r²SCAN gives orthorhombic Ru₄Ba₂Ge₃As (space group Amm2) a unscreened plasma energy of free electrons of 2.87 eV, a least unscreened plasma energy over polarisations of 2.47 eV, a lowest plasmon of 12.28 eV, a sunlight absorbed by an opaque piece of 56 %, a daylight through a 10 nm film of 33 % and a width of hyperbolic range of 0.00 eV.
r²SCAN gives tetragonal RhRuMn₆ (space group P4/mmm) a unscreened plasma energy of free electrons of 3.91 eV, a least unscreened plasma energy over polarisations of 3.16 eV, a lowest plasmon of 11.60 eV, a sunlight absorbed by an opaque piece of 42 %, a daylight through a 10 nm film of 17 % and a width of hyperbolic range of 0.00 eV.